Calculated properties

Task: estimate the LAK ΔSCF on r2SCAN geometries result for a Ga atom (neighbours O at 1.86, 1.89, 1.89 and 1.92 Å; H at 1.80 Å; nearest metal Zn at 2.97 Å; 1.8 Å from the defect) at interstitial H (charge -1; as H on metal; nearest metals Ga at 1.8 Å, Zn at 1.8 Å, Zn at 2.0 Å, Ga at 2.7 Å and In at 3.5 Å) in amorphous InGaZnO<sub>4</sub> quenched at 270 K/ps (remark: not checked against measurements; a learned potential made the glass; usually not the lowest form at this charge; without the cell's charged background, about 0.2 eV higher per unit of positive charge).
Answer: ΔBE(Ga 2p) relative to the Ga mean in the defect-free film -0.30 eV